First-principles data

According to r2SCAN-L, PtIrMo$_6$ (Pm-3) has a formation energy per atom of -0.07 eV/atom.

At the LDA level, WVCN (P3m1) (+1.6% uniaxial strain along [11-20]) shows a N(E) within ~0.2 eV of E$_F$ of 0.240 states/eV per atom and a Fermi-surface average of v$_F$ of 2.658 10⁵ m/s.

According to PBEsol+D3, Ga2AlP3 (I-4m2) (at 3 GPa) has a computed E$_g$^dir of 1.652 eV.

According to RS-DDH, zinc-blende magnesium selenide (F-43m) has a computed E$_g$^dir of 4.195 eV. Experiment gives it a band gap of 4.05 eV (zinc blende, 300 K).

At the LDA level, In$_3$AlP$_3$Sb (Pm) (-2.4% uniaxial strain along [100]) shows a computed E$_g$^dir of 0.179 eV.

At the PBEsol level, AuCsO$_2$ (Cmcm) shows a max. Γ phonon freq. (computed cell) of 595.8 cm^-1.

At the Stillinger-Weber (force field) level, Zn$_3$HgSe$_3$Te (P3m1) shows an elastic tensor component C$_{44}$ of 20.63 GPa, a ν$_{VRH}$ of 0.336, a longitudinal wave speed c$_L$ in a polycrystal of 3.982 km s⁻¹, a speed of sound (shear waves, polycrystal) of 1.980 km s⁻¹ and a Debye temperature Θ$_D$ from the average sound velocity of 225.8 K.

According to PET-MAD-S 1.6 (machine-learned potential), Li$_2$RbCsSe$_2$ (P4mm) has a lowest optical-branch frequency at the BZ center (negative for an imaginary mode) of 60.03 cm^-1, an orientation-averaged phonon thermal conductivity at 300 K of 1.291 W/mK, a 300 K lattice thermal conductivity (LTC) transverse to the c axis of 1.625 W/mK, a c-axis phonon thermal conductivity κ$_{ph}$ at T = 300 K of 0.623 W/mK and an orientation-averaged phonon thermal conductivity at 300 K for isotopically pure material of 1.305 W/mK.